Simulation summary

formula & symmetry & system & functional & result \\
\hline
Hf6W3PdAu2 & Cmmm & - & r2SCAN+D3(BJ) & calculated band gap 0.0 eV \\
Al2GaInN4 & #12 & at p = 8 GPa & PBEsol & lowest optical phonon at the zone centre (negative if imaginary) 153.5 cm⁻¹ \\